Simulation summary

Crystal; Symmetry; Theory; Result
tetragonal ThRh4B4; P42/nmc; r²SCAN; "nearest-neighbour spacing d(B–B) 1.79 Å; shortest Rh–B bond length 2.22 Å; shortest Th–Rh bond length 3.00 Å"
ScPd5Ga; P4/mmm; r²SCAN; "interband ε_2 at 0.5 eV 23; interband ε_2 at 0.75 eV 33; interband ε_2 at 1 eV 20; interband ε_2 at 1.25 eV 11; interband ε_2 at 1.5 eV 14; interband ε_2 at 2 eV 28"
monoclinic NiPt5; C2/m; r²SCAN; "J_s 0.36 T; spin polarization at the Fermi level -15 %"
trigonal BaLaAg2Sb2; P-3m1; r2SCAN+rVV10; calculated bandgap 0.0 eV
cubic KEuIrH6; F-43m; r²SCAN; "bulk-to-shear modulus ratio 1.82; longitudinal sound velocity 3.43 km s⁻¹; speed of sound (transverse waves) 1.93 km s⁻¹; Debye-averaged speed of sound 2.15 km s⁻¹; Debye temperature (Θ_D) 275 K; minimum lattice thermal conductivity κ_min 0.75 W m⁻¹ K⁻¹"
Tl3Mn2CrF9; C2/m; r2SCAN+U shifted to the HSE06 gap; "static index of refraction (electronic only) 1.78; optical dielectric constant 3.17; RI at 589 nm 1.82; optical birefringence (λ → ∞) 0.010; Δn at 589 nm 0.008; direct absorption onset at α = 1 μm⁻¹ 3.25 eV"
Y3Pd2Ge4; C2/m; r²SCAN; "occupation n_4d per Y atom 2.1; mean energy of the filled yttrium 4d states measured from the Fermi level -2.54 eV; occupation n_4d per Pd atom 9.3; mean energy of the filled palladium 4d states measured from the Fermi level -3.53 eV; occupation n_4s per Ge atom 1.4; mean energy of the filled germanium 4s states measured from the Fermi level -8.87 eV"
V2O3(OH); Pm; r2SCAN+U; "occupation n_3d per V atom 3.0; band center ε_3d − E_VBM of occupied V states -3.08 eV; occupation n_2p per O atom 4.9; band center ε_2p − E_VBM of occupied O states -4.54 eV; occupation n_1s per H atom 0.3; band center ε_1s − E_VBM of occupied H states -7.99 eV"